Computed values

Co4Fe (C2/m) / MEAM (force field) (remark: without LO-TO splitting) / highest zone-center phonon frequency: 299 cm-1